Computed values

Sr6Te5Se (C2/m) by r²SCAN+rVV10 → rms displacement along one axis at 298 K (Sr) 0.109 Å, rms displacement along one axis at 298 K (Te) 0.104 Å, rms displacement along one axis at 298 K (Se) 0.106 Å
CoSn (P6/mmm) by r²SCAN → rms displacement along one axis at 298 K (Co) 0.076 Å, rms displacement along one axis at 298 K (Sn) 0.077 Å
Nb3HfO6 (R-3) by r²SCAN → rms displacement along one axis at 298 K (Hf) 0.056 Å, rms displacement along one axis at 298 K (Nb) 0.054 Å, rms displacement along one axis at 298 K (O) 0.074 Å
MgCdZn2Se4 (I-42m) by r²SCAN+rVV10 → rms displacement along one axis at 298 K (Mg) 0.119 Å, rms displacement along one axis at 298 K (Cd) 0.129 Å, rms displacement along one axis at 298 K (Zn) 0.121 Å, rms displacement along one axis at 298 K (Se) 0.107 Å